Calculated properties

Within GGA-PBEsol, a carbon atom occupying a boron lattice site (C_B) (6-fold site) in hexagonal IrB3 (P63/mmc) (on 1 of 54 sublattice sites) is found to have a density of states N(E) averaged over approximately E_F ± 0.4 eV of 0.406 states/eV per atom.

monoclinic SrNi2F6 (C2/m) was studied in LDA+U, where its net magnetization equals 0.44 μ_B/atom.

tetragonal BeAg2SnSe4(100) (I-4) (8.8 Å thick film) was studied in r2SCAN+rVV10 (remark: doubtful: it includes the strain energy of another functional's geometry), where its specific surface energy equals 0.79 J/m2.

Within HSE06+D3, a freestanding sheet of monoclinic Bi2STeI2 (Pm) (thickness 1 layer) is found to have an average nearest-neighbor distance of 2.925 Å, a distance between the outermost atomic planes of 3.913 Å, a lattice parameter a of 4.259 Å and a b-axis length of 7.508 Å.

Within HSE, a neutral iridium antisite on the tantalum site (Ir_Ta) in tetragonal Ta2Ir2Au (P4/mbm) (30-atom cell, chemical potentials of the pure elements) (remark: doubtful: it includes the strain energy of another functional's geometry) is found to have an E_form of 1.33 eV.

Within MACE-MPA-0 (machine-learned potential), a phosphorus atom occupying an arsenic lattice site (P_As) in tetragonal Ni7GaAs2 (I4/mmm) (on 1 of 10 sublattice sites) is found to have a substitution energy of -0.88 eV.

Within r²SCAN, Ni3Ti-type TiPt3(0001) (15.7 Å thick film) is found to have a specific surface energy of 1.97 J/m2.

A gadolinium atom occupying a cadmium lattice site (Gd_Cd) in B1 CdS (on 1 of 16 sublattice sites) was studied in GGA-PBEsol (remark: doubtful), where its net μ_spin per cell equals 6.806 μ_B and its largest local spin magnetic moment μ_spin equals 6.884 μ_B.